Computed values

the reaction CHNCH* → HCN* + CH* on Si-terminated tetragonal MoSi2(112) by optB88-vdW//rev-vdW-DF2 (remark: the same calculation in rev-vdW-DF2 missed its lab check; the surface itself rearranges) -> intrinsic activation energy of the surface step, from the adsorbed reactant 1.15 eV